Calculated properties

With r²SCAN-L, we obtain for Ca2Pb4Te2Se3S in Pmmm, no. 47 (remark: doubtful: it includes the strain energy of another functional's geometry) a ΔE_mix vs. Pmmm Ca2Pb4Te3Se3 and Pmmm Ca2Pb4Se3S3 of 4.709 meV/atom.